DFT results

Trimethylgallium adsorbed on a full inhibitor layer of (dimethylamino)trimethylsilane (bound by SiMe3(NMe2) + H* → SiC3H9* + C2H7N; 2.5 per nm²), less one molecule per cell, on amorphous HfO2 with 6.7×10¹⁴ OH/cm² (lateral cell area: 1.19 nm²) was studied in transition-state theory on HSE06-D3(BJ)//r²SCAN+rVV10 (remark: not checked against measurements; one patch of a glass that a learned potential made; with estimated vibrations), where its activation energy of non-dissociative desorption at 250 °C (Arrhenius) equals 1.14 eV, its log10(k_des/s⁻¹) for molecular desorption at 150 °C equals 6.0, its log10(k_des/s⁻¹) for molecular desorption at 250 °C equals 8.6 and its log10(k_des/s⁻¹) for molecular desorption at 350 °C equals 10.4. Within transition-state theory on HSE06-D3(BJ)//r²SCAN+rVV10, HfCl4 adsorbed on a full inhibitor layer of (dimethylamino)dimethyl(3,3,3-trifluoropropyl)silane (bound by SiMe2(C2H4CF3)(NMe2) + H* → SiC5H10F3* + C2H7N; 2.1 per nm²) on amorphous SiO2 with 4.1 OH per nm² (1.45 nm² cell) (remark: not checked against measurements; one patch of a glass that a learned potential made; the slab has a lower form; with estimated vibrations) is found to have an activation energy of non-dissociative desorption at 250 °C (Arrhenius) of 0.62 eV, a log10(k_des/s⁻¹) for molecular desorption at 150 °C of 9.9, a log10(k_des/s⁻¹) for molecular desorption at 250 °C of 11.3 and a log10(k_des/s⁻¹) for molecular desorption at 350 °C of 12.3. RuO4 adsorbed on a full inhibitor layer of 1-hexyne (bound by BuCCH → C6H9* + ½ H2; 5.6 per nm²) on bare TiN(100) (1.78 nm² cell) was studied in transition-state theory on rev-vdW-DF2//r²SCAN+rVV10 (remark: not checked against measurements; it binds more strongly between the inhibitors; its electronic state is in doubt; the adsorbed precursor is ionized, so this holds only at about one per cell; with estimated vibrations), where its activation energy of non-dissociative desorption at 250 °C (Arrhenius) equals 0.58 eV, its log10(k_des/s⁻¹) for molecular desorption at 150 °C equals 8.5, its log10(k_des/s⁻¹) for molecular desorption at 250 °C equals 9.8 and its log10(k_des/s⁻¹) for molecular desorption at 350 °C equals 10.7. Tetrakis(dimethylamido)hafnium adsorbed on a full inhibitor layer of (dimethylamino)dimethyl(3,3,3-trifluoropropyl)silane (bound by SiMe2(C2H4CF3)(NMe2) → SiC6H13NF3* + CH3*; 1.3 per nm²), less one molecule per cell, on bare tungsten(110) (lateral cell area: 1.48 nm²) was studied in transition-state theory on r²SCAN+rVV10 (remark: not checked against measurements; with estimated vibrations), where its activation energy of non-dissociative desorption at 250 °C (Arrhenius) equals 3.02 eV, its log10 of the desorption prefactor of the molecularly adsorbed species in s⁻¹ at 250 °C equals 23.7, its log10(k_des/s⁻¹) for molecular desorption at 150 °C equals -12.3, its log10(k_des/s⁻¹) for molecular desorption at 250 °C equals -5.4 and its log10(k_des/s⁻¹) for molecular desorption at 350 °C equals -0.7. Co(CO)3(NO) adsorbed on a full inhibitor layer of (dimethylamino)trimethylsilane (bound by SiMe3(NMe2) → SiC5H14N* + ½ H2; 1.9 per nm²), less one molecule per cell, on bare ruthenium(0001) (lateral cell area: 1.57 nm²) was studied in transition-state theory on optB88-vdW//r²SCAN+rVV10 (remark: not checked against measurements; with estimated vibrations), where its activation energy of non-dissociative desorption at 250 °C (Arrhenius) equals 3.42 eV, its log10(k_des/s⁻¹) for molecular desorption at 150 °C equals -21.1, its log10(k_des/s⁻¹) for molecular desorption at 250 °C equals -13.3 and its log10(k_des/s⁻¹) for molecular desorption at 350 °C equals -8.1. Within transition-state theory on r²SCAN+rVV10, MoCl5 adsorbed on a full inhibitor layer of (dimethylamino)trimethylsilane (bound by SiMe3(NMe2) → SiC5H14N* + ½ H2; 2.0 per nm²), less one molecule per cell, on bare copper(100) (lateral cell area: 1.01 nm²) (remark: not checked against measurements; with estimated vibrations) is found to have an activation energy of non-dissociative desorption at 400 °C (Arrhenius) of 4.65 eV, a log10 of the desorption prefactor of the molecularly adsorbed species in s⁻¹ at 400 °C of 17.6, a log10(k_des/s⁻¹) for molecular desorption at 250 °C of -27.2, a log10(k_des/s⁻¹) for molecular desorption at 400 °C of -17.2 and a log10(k_des/s⁻¹) for molecular desorption at 550 °C of -10.9. Within transition-state theory on rev-vdW-DF2//r²SCAN+rVV10, H2 adsorbed on product state of O-H* + Ru(dmpd)2 → O-Ru(dmpd)* + Hdmpd on amorphous TiO2 with 4.1 OH per nm² (lateral cell area: 1.46 nm²) (remark: not checked against measurements; one patch of a glass that a learned potential made; the precursor's own reaction is doubtful) is found to have an activation energy of non-dissociative desorption at 250 °C (Arrhenius) of 0.26 eV, a log10(k_des/s⁻¹) for molecular desorption at 150 °C of 12.2 and a log10(k_des/s⁻¹) for molecular desorption at 250 °C of 12.8. Bis(acetylacetonato)dioxomolybdenum adsorbed on a full inhibitor layer of acetylacetone (enol) (bound by Hacac + OH* → C5H7O2* + H2O; 3.6 per nm²) on amorphous Al2O3 with 7.2 OH per nm² (1.11 nm² cell) was studied in transition-state theory on HSE06-D3(BJ)//r²SCAN+rVV10 (remark: not checked against measurements; crowded by its periodic images; one patch of a glass that a learned potential made; the slab has a lower form; with estimated vibrations), where its activation energy of non-dissociative desorption at 250 °C (Arrhenius) equals 0.74 eV, its log10(k_des/s⁻¹) for molecular desorption at 150 °C equals 9.8, its log10(k_des/s⁻¹) for molecular desorption at 250 °C equals 11.5 and its log10(k_des/s⁻¹) for molecular desorption at 350 °C equals 12.6. Within transition-state theory on rev-vdW-DF2//r²SCAN+rVV10, MoF6 adsorbed on a full inhibitor layer of acetylacetone (enol) (bound by Hacac → C5H7O2* + ½ H2; 3.3 per nm²) on bare molybdenum(110) (lateral cell area: 1.54 nm²) (remark: not checked against measurements; each molecule is taken to wait as the bound ion; the adsorbed precursor is ionized, so this holds only at about one per cell; with estimated vibrations) is found to have an activation energy of non-dissociative desorption at 400 °C (Arrhenius) of 1.24 eV, a log10(k_des/s⁻¹) for molecular desorption at 250 °C of 3.4, a log10(k_des/s⁻¹) for molecular desorption at 400 °C of 6.1 and a log10(k_des/s⁻¹) for molecular desorption at 550 °C of 7.7.